compound & symmetry & system & functional & remark & result \\
\hline
B2 Ti1 & P6/mmm & brittle cleavage parallel to the (10-10) crystallographic plane, isostructural with AlB2, separated along a stepped surface, in-plane cell edges 3.02 and 6.45 Å & DFT-r2SCAN & not checked against measurements; r2SCAN probably overstates the clean faces' magnetism & relaxed work of separation (both faces together, for the lowest structure found in r2SCAN) 8.61 J/m² \\
β-Si3N4(0001) with 6.0 NH2 and 6.0 NH per nm² & - & band of the antisymmetric N-H stretch of weakly hydrogen-bonded NH2 bonded to Si (one mode per cell) at the reacting site after the step N-H* + Hf(NMe2)4 → N-Hf(NMe2)3* + HNMe2, 1.5 nm² cell & r²SCAN+rVV10 & the product may have lower forms & mean length of the stretching bonds 1.011 Å; Cartesian force constant between the bond's two atoms (along the bond) 41.9 eV/Å²; hydrogen-bond length from H to N 2.34 Å \\
initial intermediate in aqueous-phase Si–N bond breaking by OH⁻ in the SiF3–NHSi(CH3)3 cluster model of SiCN & - & 3 further explicit waters, etchant at 1 mol/L, associative path; at this point: adduct & ωB97M-V/SMD//B3LYP-D4 & - & Si-N Wiberg bond order (bond to the leaving group) 0.75; intrinsic atomic orbital charge on the central Si 1.94 e; intrinsic atomic orbital charge on the leaving N -1.17 e; Si-O Wiberg bond order (new bond) 0.68 \\
amorphous InGaZnO4 & - & O atom (bonded to 1 Ga and 3 Zn; to 1 Ga and 2 Zn without the defect; 2.62 Å from the defect) at an O vacancy with one H 4.1 Å away (charge -1; as H on metal; the missing O was bonded to 2 Ga and 1 Zn; the metals nearest to the vacant site are In at 2.0 Å, In at 2.1 Å, In at 2.4 Å, Ga at 2.8 Å and Ga at 3.5 Å) & DFT-r2SCAN & such values missed their lab check; a learned potential made the glass; it may ionize in a larger cell; metals trap two of the electrons, and in HSE06 such forms are almost never as stable as charge +1; the sign means little, as η is near 1 & quadrupole coupling C_Q of ¹⁷O -2.48 MHz; field-gradient asymmetry η 0.93 \\
Ge(100)-(2×1), with one H on each dimer atom & - & etch step (*Ge)Ge(OH)3 + H2O(g) → *GeH + Ge(OH)4(g) (H2O breaking the last Ge-Ge back bond; once the site has reacted with 2 H2O), 1.28 nm² cell & transition-state theory on RPBE//r²SCAN+rVV10 & r2SCAN+rVV10 missed its lab check on barriers & log10 of the rate of crossing the barrier in s⁻¹ (from the gas at 1 Torr, per free site, 25 °C) -23.0; log10 of the rate of crossing the barrier in s⁻¹ (from the gas at 1 Torr, per free site, 250 °C) -12.3; log10 of the rate of crossing the barrier in s⁻¹ (from the gas at 1 Torr, per free site, 600 °C) -6.5 \\
an SnS-type monolayer of Sn2SeTe (Sn and Se above, Sn and Te below) & - & in a form that is relaxed from a start with the two planes slid opposite ways, and the metals close together between the chalcogens, on the polar form's lattice & DFT-r2SCAN & not checked against measurements & energy relative to the polar form 78.72 meV per 4-atom cell \\
amorphous In-Ga-Zn oxide (In:Ga:Zn = 1:1:2) & - & Ga atom (with a share of the trapped electrons; neighbours O at 1.85, 1.90 and 1.92 Å; nearest metal Zn at 2.57 Å; 1.43 Å from the defect) at an O vacancy (charge 0; the missing O was bonded to 1 Ga and 3 Zn; nearest metals Ga at 1.4 Å, Zn at 1.7 Å, Zn at 1.7 Å, Zn at 2.3 Å and Zn at 3.3 Å) & DFT-r2SCAN & a learned potential made the glass & gain of s electrons in the atom's sphere (relative to the same atom without the defect) 0.07 \\
C1 Mo1 & P-6m2 & vacancy-mediated migration of Fe, C-site substitutional–vacancy pair, vacancy also on the C site & optB86b-vdW on r²SCAN geometries & the same calculation in r2SCAN missed its lab check; a lower path may be missing & activation energy of diffusion at a fixed vacancy concentration 2.22 eV \\
reaction Zr(CH3)CpCl2* → ZrCpCl2* + CH3* on Al-terminated D023-ZrAl3(110) & - & - & RPBE//rev-vdW-DF2 & this method puts whole depositions too far uphill & reaction energy (each species adsorbed separately) -0.73 eV \\
bixbyite In2O3 & - & Zn_In–V_In complex, In sites: CN = 6 to O, d_avg = 2.18 Å, and CN = 6 to O, d_avg = 2.19 Å, M = 0 μB (q = -2), 1 μB (q = -3), metastable at q = -2 & DD-r²SCAN & one charge is never the lowest (negative U); a lower electronic state was found; the pair isn't bound at some charges; from an extrapolated curve; such values missed their lab check & relaxation energy (charge -3, from the geometry of charge -2) 4.23 eV \\
reaction Mo(C6H6)2(g) + 3 SiH2Cl2(g) → MoSi2(s) + 2 C6H6(g) + SiCl2(g) + H2(g) + 4 HCl(g) & - & - & CCSD(T) with measured sublimation enthalpies and rev-vdW-DF2's formation energy of the solid & - & reaction enthalpy at 298 K 1.06 eV \\
gas-phase ligand exchange Ni(tmeda)Cl2 + SiH2I2 → Ni(tmeda)ClI + SiH2ClI & - & tmeda: tetramethylethylenediamine & r²SCAN-D4//ωB97X-D3(BJ) & not checked against measurements & reaction enthalpy at 298 K -29.2 kJ/mol \\
Ga1 N1 & - & Mg_Ga–Mn_Ga complex, charge +1, spin 1, about Cs symmetry, nucleus: Ga with 4 N at 1.92 to 2.04 Å, 3.2 Å from the atom with the most spin, mean of 2 alike & DD-PBE0 on HSE06 geometries & - & quadrupole coupling eQVzz/h of ⁶⁹Ga 26.5 MHz; net spin on the atom (in its Voronoi cell) 0.008 electrons \\
m-HfO2 & - & V_O–H_i complex, O sublattice position coordinated by 4 Hf atoms, mean separation 2.20 Å, total spin magnetization 1 μB (charge state 0), 0 μB (charge state -1), metastable state of the 0 defect & HISS & one charge is never the lowest (negative U); this method missed its lab check & transition level above valence band (0/-1) 5.49 eV; transition level below conduction band (0/-1) 1.08 eV \\
Ga-Zn-O in the amorphous phase (Ga:Zn at. ratio 1:5) & - & Zn atom (bonded to 4 O; 3.98 Å from the defect) at an O vacancy (charge 0; the missing O was bonded to 2 Ga and 1 Zn; nearest metals Ga at 1.6 Å, Ga at 1.8 Å, Zn at 2.5 Å, Zn at 3.0 Å and Zn at 3.4 Å) & DFT-r2SCAN & not checked against measurements; a learned potential made the glass; with the core hole its sign may differ & initial-state Zn 1s binding-energy shift (relative to its element's mean in the defect-free film) 0.17 eV; initial-state Zn 1s binding-energy shift (relative to the same atom without the defect) -0.01 eV \\
Cu & Fm-3m & adsorbed Si* on the (100) facet, surface: vicinal (9 -1 1) (no reconstruction), step-edge direction: [011], terrace width: 11.4 Å, coverage: 1 Si per 7.6 Å of step & r²SCAN+rVV10 on rescaled PBEsol geometries & this method missed its lab check & binding energy to the step (from its best terrace site to its best step site, positive if it gathers at steps) 0.36 eV; change in the step energy per length (on moving the Si from the terrace to the step) -48 meV/Å; log10 of the ratio of its best step site's occupancy to its best terrace site's (dilute Boltzmann estimate at 25 °C) 6.2; log10 of the ratio of its best step site's occupancy to its best terrace site's (dilute Boltzmann estimate at 200 °C) 3.9; log10 of the ratio of its best step site's occupancy to its best terrace site's (dilute Boltzmann estimate at 400 °C) 2.7 \\
quartz (SiO2) & P3_221 & Zr_Si–Zr_Si complex, charge -1, spin 1/2, about C1 symmetry, nucleus: Zr with 4 O at 1.93 to 1.97 Å, part of the defect, 3.06 Å from the atom with the most spin & r²SCAN on HSE06 geometries & hardly checked against measurements for such a metal; a lower, rearranged state exists; much of the isotropic part may be the PAW potential's error; the isotropic part is numerically unsure by about 3 MHz; the orbital term is left out, and may be large; the isotropic part lacks core polarization; in a test radical the isotropic part was over 25% off the all-electron value & isotropic ⁹¹Zr hyperfine coupling a -91.8 MHz \\
surface reaction HCOOH_ads → HCOO_ads + H_ads on Rh(111) with 3.0 × 10¹⁴ cm⁻² of preadsorbed CH2CHCH2 & - & in-plane cell area 1.01 nm² & RPBE//rev-vdW-DF2 & any barrier to entering the layer is left out & energy of the transition state relative to the gas-phase reactant 0.62 eV \\
O-vacancy defect near the interface of an amorphous HfO2 film on amorphous SiO2 & - & 5.5 angstroms inside the HfO2 (amorphous) from interface 1 & HISS & one site in one model; shallow levels aren't counted; a lower structure may be missing & stable charge with the Fermi level at the VBM of amorphous HfO2 2 e; stable charge with the Fermi level at the CBM of amorphous HfO2 0.00 e \\
C1 W1 & P-6m2 & He bound to the W vacancy, He coordinated by 6 C and 8 W, vacancy formation energy included, He referenced to He gas and removed W to elemental W & DFT-r2SCAN & not checked against measurements & solution energy (without zero-point energy) 7.88 eV; solution energy (with zero-point energy) 7.99 eV \\
HF2⁻-induced cleavage of the Si-C bond of SiF3-CH2OH in water (cluster model of an as-deposited or plasma-treated low-k film) & - & associative attack at 1 molar etchant, with 3 more water molecules included explicitly & LC-ωPBE-D3(BJ)/SMD//B3LYP-D4 & this method missed its lab check & Gibbs energy of the reactant complex relative to the separated reactants (25 °C) 29.5 kJ/mol; Gibbs energy of the first intermediate relative to the separated reactants (adduct, 25 °C) -15.3 kJ/mol; Gibbs energy of the second transition state relative to the separated reactants (Si-F forms and H transfer, 25 °C) 10.2 kJ/mol; Gibbs energy of the second intermediate relative to the separated reactants (adduct, 25 °C) -0.3 kJ/mol; Gibbs energy of the third transition state relative to the separated reactants (Si-C breaks and H transfer, 25 °C) 96.2 kJ/mol; Gibbs energy of the product complex relative to the separated reactants (25 °C) -118.2 kJ/mol \\
IrCl3 adsorbed on the Ir(111) surface precovered with 7.8 × 10^14 CH3/cm² & - & in-plane cell area 1.03 nm² & r²SCAN+rVV10//rev-vdW-DF2 & the same calculation in rev-vdW-DF2 missed its lab check on clean surfaces; it may split as it lands & change in adsorption energy from the clean surface (positive if weaker) 2.15 eV \\
B on Si's site with added H near the interface of SiO2 on Si(001) (model 3) & - & 7.7 Å into the Si from interface 1 & HISS & one site in one model; not checked against measurements & binding energy (positive if bound) relative to a free H atom (charge -1 before and after) 0.99 eV; binding energy (positive if bound) relative to a free H atom (Fermi level at the VBM of Si) 2.58 eV; binding energy (positive if bound) relative to a free H atom (Fermi level at mid-gap of Si) 1.88 eV; binding energy (positive if bound) relative to a free H atom (Fermi level at the CBM of Si) 1.18 eV \\
VN & P-6m2 & Ta on V's site & optB86b-vdW on r²SCAN geometries & not checked against measurements & solution energy (against bulk Ta and bulk V) 0.51 eV \\